Computed values

InN(0001)A on Ca2GeO4(101) by r2SCAN+rVV10 → work of separation per unit area 2.28 J/m^2, smallest cross-interface atomic separation 2.11 angstrom
La2Co3Si5 (space group Ibam) by r2SCAN → density 6.12 g/cc, energy above the convex hull of competing phases 40 meV/atom, cohesive energy Ec 5.16 eV/atom, total DOS at the Fermi energy 0.52 per eV per atom
HoTl(110) on TiO2(101) (I41/amd) by r2SCAN+rVV10 (remark: this method failed a lab check: work of separation) → work of separation per unit area 2.14 J/m^2
hafnium nickel aluminum antimonide Hf6NiAlSb (space group I4cm, #108) by r2SCAN → shear elastic modulus 51 GPa, elastic modulus (E) 134 GPa
amorphous LaPO4 on 4H-SiC by r2SCAN with hybrid band edges (remark: a learned potential made the glass) → barrier height for holes going from 4H-SiC to LaPO4 1.90 eV
P63/mmc PdTe(10-10) on Fd-3m ZnGa2O4(110) by r2SCAN+rVV10 with HSE06 band edges (remark: this method failed a lab check: a barrier's change between two metals on one substrate) → ΦBn 1.55 eV, ΦBp 2.87 eV
Re(0001) on a HfN(001) substrate by r2SCAN+rVV10 → interface separation energy 3.53 J/m^2, interfacial work of adhesion (bounded above by 2γ of the metal) 3.53 J/m^2, angle of contact 84.1 degrees, interface spacing 2.39 angstrom
OsSb2(010) on LaVO4(001) by r2SCAN+rVV10 → work of separation per unit area 0.389 J/m^2, smallest cross-interface atomic separation 2.17 angstrom, interface dipole barrier 0.111 eV
R-3c InF3(01-12) on P-3m1 Ba5Ta4O15(0001) by r2SCAN+rVV10 → work of separation per unit area 0.298 J/m^2, smallest cross-interface atomic separation 2.78 angstrom, interface dipole barrier -0.111 eV
Pbcn Mo2C(010) on R-3m B6P(10-11) by r2SCAN+rVV10 → smallest cross-interface atomic separation 1.63 angstrom, interface dipole barrier -1.36 eV
Fe(111)/CaO2H2(0001) by r2SCAN+rVV10 with HSE06 band edges (remark: this method failed a lab check: a barrier's change between two metals on one substrate) → ΦBn 1.98 eV, ΦBp 4.16 eV
TiW(100) [bcc (100)] on Ni3P(110), coincidence cell 2 by r2SCAN+rVV10 → work of separation per unit area 3.83 J/m^2, smallest cross-interface atomic separation 2.36 angstrom, V_CPD -1.07 eV
Bi(01-12)/1L PtSe2 by r2SCAN+rVV10 with HSE06 band edges (remark: this method failed a lab check: a barrier's change between two contacts, against spectra) → ΦBn 0.633 eV, ΦBp 1.11 eV
NaF(100) on CdO(100), coincidence cell 2 by r2SCAN+rVV10 → work of separation per unit area 0.388 J/m^2, smallest cross-interface atomic separation 2.67 angstrom, interface dipole barrier -0.385 eV
Sc6Al2O (space group Fm-3m), (100) surface by r2SCAN → surface energy per unit area 1.30 J/m^2
hexagonal MoTe2(0001) on a ZnV2O6(201) substrate by r2SCAN+rVV10 with HSE06 band edges → barrier height for holes going from MoTe2 to ZnV2O6 2.87 eV, barrier height for electrons going from ZnV2O6 to MoTe2 0.492 eV
InTa on amorphous HfO2 by r2SCAN with HSE06 band edges (remark: a learned potential made the glass; doubtful) → ΦBp 3.82 eV
InGaP2(100) [zincblende (110)] on a ZnAl2S4(110) substrate by r2SCAN+rVV10 with HSE06 band edges → barrier height for holes going from InGaP2 to ZnAl2S4 1.48 eV, barrier height for electrons going from ZnAl2S4 to InGaP2 -0.153 eV
TaB(010)/BAs(110) by r2SCAN+rVV10 with HSE06 band edges (remark: this method failed a lab check: a barrier's change between two metals on one substrate) → ΦBn 1.30 eV, ΦBp 0.451 eV
AlP(110) on a NdGaO3(001) substrate, coincidence cell 2 by r2SCAN+rVV10 with HSE06 band edges (remark: 4f levels left out) → barrier height for holes going from AlP to NdGaO3 3.12 eV, barrier height for electrons going from NdGaO3 to AlP -0.294 eV
Mg2GeO4(110) on BeTe(110) by r2SCAN+rVV10 → work of separation per unit area 2.09 J/m^2, smallest cross-interface atomic separation 1.47 angstrom, interface dipole barrier 0.300 eV
CaO(100) on PbTe(100) by r2SCAN+rVV10 → work of separation per unit area 0.516 J/m^2, smallest cross-interface atomic separation 2.89 angstrom, interface dipole barrier -1.54 eV
RuO2(101) on rhombohedral LaAlO3(0001), coincidence cell 4 by r2SCAN+rVV10 (remark: this method failed a lab check: work of separation) → work of separation per unit area 1.37 J/m^2
SnS2(0001) on Hf2N2S(0001) by r2SCAN+rVV10 → work of separation per unit area 0.562 J/m^2, smallest cross-interface atomic separation 2.88 angstrom, interface dipole barrier -0.657 eV
TaS2(0001) on Ta2C(01-11), coincidence cell 2 by r2SCAN+rVV10 → work of separation per unit area 2.12 J/m^2, smallest cross-interface atomic separation 2.45 angstrom, V_CPD 1.56 eV
RuP2(101) on KZnF3(100) by r2SCAN+rVV10 → work of separation per unit area 0.812 J/m^2, smallest cross-interface atomic separation 1.85 angstrom, interface dipole barrier 0.781 eV
TiSi2(001) (Cmcm) on SrZnF4(101) by r2SCAN+rVV10 → smallest cross-interface atomic separation 1.71 angstrom, interface dipole barrier 0.261 eV
Fm-3m Cu(100) on Fm-3m NaBr(100) by r2SCAN+rVV10 → smallest cross-interface atomic separation 2.88 angstrom, interface dipole barrier 1.26 eV
AlAs0.0625P0.9375/ZnS on AlAs0.0625P0.9375(110) by HSE06+SOC (remark: this method failed a lab check: barrier for electrons) → barrier height for electrons going from AlAs0.0625P0.9375 to ZnS 0.289 eV
Fm-3m KF(100) on R-3m CuCrO2(1-102) by r2SCAN+rVV10 → work of separation per unit area 0.584 J/m^2, smallest cross-interface atomic separation 1.99 angstrom, interface dipole barrier -2.42 eV
Ti(0001)/YN(100) by r2SCAN+rVV10 with HSE06 band edges (remark: this method failed a lab check: a barrier's change between two metals on one substrate) → ΦBn -0.253 eV, ΦBp 1.32 eV
In0.8125Ga0.1875As0.875Sb0.125–AlSb0.875As0.125 heterointerface, pseudomorphic on InAs(001) by HSE06+SOC → barrier height for electrons going from In0.8125Ga0.1875As0.875Sb0.125 to AlSb0.875As0.125 1.33 eV, barrier height for holes going from In0.8125Ga0.1875As0.875Sb0.125 to AlSb0.875As0.125 -0.00556 eV, calculated band gap of In0.8125Ga0.1875As0.875Sb0.125 0.177 eV, calculated band gap of AlSb0.875As0.125 1.50 eV